DFT results

1. HfPt3Se5Te3 in P3m1, neutral Te vacancy (site 2 of 3), 36-atom cell: EV93 density of states within about 0.4 eV of the Fermi level 0.369 states/eV per atom